Computed values

ordered In₀.₄Al₀.₆N (I4̄m2) (in the unit cell of In₂Ga₃N₅) was studied in r2SCAN meta-GGA, where its frequency of the lowest Γ-point optical mode (negative values denote imaginary frequencies) equals 92.90 cm-1.